DFT results

compound  symmetry  method  result  expt.
Li₂ReI₆  P3̄1m, no. 162  r2SCAN meta-GGA  mean atomic volume 32.2 Å³/atom  -
NaLi₃Sr₂S₄  P3m1, no. 156  r²SCAN+rVV10  mean atomic volume 21.4 Å³/atom  -
kagome CsTi₃Bi₅  -  r2SCAN meta-GGA  mean atomic volume 31.6 Å³/atom  -
GaMoTe₂  P1̄, no. 2  r²SCAN+rVV10  mean atomic volume 24.7 Å³/atom  -
NiSc₂O₅  C2/m, no. 12  r²SCAN+U  E_form -2.50 eV/atom  -
cobalt monocarbide  P3̄m1, no. 164  r²SCAN+rVV10  E_form 0.05 eV/atom  -
hafnium(IV) oxide  Pbcn, no. 60  r2SCAN meta-GGA  calculated density 9.51 g cm⁻³; cohesive energy of the solid 7.79 eV/atom  HfO2 (monoclinic, P21/c): cohesive energy 7.6959 eV per atom (0 K); HfO2 (phase not stated): density 10.108 g/cm³ (X-ray diffraction)
VMnNi₂Sb₂  F4̄3m, no. 216  r2SCAN meta-GGA  highest magnetic moment on any atom 3.96 Bohr magnetons; saturation magnetisation μ_0M_s 0.69 T; magnitude of the spin polarisation P at the Fermi energy 89 %  -
Ba₃La₂V₅O₁₅(101) surface  P4/mmm, no. 123  r2SCAN meta-GGA  surface energy per unit area 1.30 J/m^2  -
FeGe2  C2/m  r2SCAN meta-GGA  E_form 0.21 eV/atom  -
SO2F2  Fmm2  CCSD(T) on pairs of molecules (with Hartree-Fock, MP2 and D4 for the rest)  crystal lattice energy calculated with CCSD(T) 32.4 kJ/mol  -
LaTa7O19  P-6c2  evGW0  calculated band gap 5.23 eV  -
GeSb2Se6  C2/m  r²SCAN+rVV10  mean atomic volume 25.7 Å³/atom  -
HfTa₂W₂B₄C₃(101̄3) surface  P6̄m2, no. 187  DFT (PBEsol)  surface energy per unit area 3.35 J/m^2  -
Sr3MnO5  P4/mmm  r²SCAN+U  calculated density 5.30 g cm⁻³; decomposition energy (negative if stable) 5 meV per atom  -
Ca₅Fe₆O₁₄  Cm, no. 8  r2SCAN meta-GGA  stabilization energy of the most stable spin configuration found, collinear or not, relative to the trial's own configuration 11.6 meV per magnetic atom; energy gain of noncollinear order at fixed geometry 12.1 meV per magnetic atom; angle between moments on the nearest non-collinearly aligned neighbours 127 deg; noncollinear (NCL) energy gain ΔE vs. the lowest collinear (CL) state 10.3 meV per magnetic atom; energy gain of noncoplanar order over the lowest coplanar or collinear state 0.0 meV per magnetic atom; ΔE = E(FM) − E(lowest order, noncollinear included) 240 meV per magnetic atom  -
MoSbO₅  Cc, no. 9  r²SCAN+rVV10  calculated density 5.67 g cm⁻³; cohesive energy of the solid 5.13 eV/atom  -
YCo₂Cu₃  Cmmm, no. 65  DFT (PBEsol)  B0 145 GPa  -
Li₂MnSn₃O₈  R3̄m, no. 166  r²SCAN+U  shear modulus μ 59 GPa; Young's modulus E 147 GPa  -
Sc₂Co₂Pd₂CdIn  P4mm, no. 99  r2SCAN meta-GGA  B0 110 GPa  -
La₃As₄  P2₁/m, no. 11  r²SCAN+rVV10  E_form -1.51 eV/atom  -
CuMoTe₂S₆  P1̄, no. 2  r²SCAN+rVV10  mean atomic volume 23.3 Å³/atom  -
In₂GeSe₂  P3̄m1, no. 164  r²SCAN+rVV10  calculated minimum vertical gap between the valence and conduction bands 0.56 eV  -
ZrMoO₅  P2₁/c, no. 14  r²SCAN+rVV10  E_form -2.75 eV/atom  -